Computed values

compound; space group; system; theory; energy relative to the P3m1 structure [meV/atom]
6H-SiC; P63mc; initial symmetry P63mc; DFT-PBE; -0.41